1. W2IrRu (P4/mmm): r2SCAN (remark: without LO-TO splitting) highest phonon wavenumber at q = 0 (without LO–TO splitting) 219 cm^-1
2. orthorhombic KGaH2 (Cmcm, #63): HSE06 average volume per atom 18.5 A^3/atom
3. tetragonal Mg2YSi2 (P4/mmm, #123), +1.6% biaxial strain in the (001) plane: HSE06 calculated bandgap energy 0.00 eV
4. Sc2ZnIn (Fm-3m): HSE06 E_f -0.45 eV/atom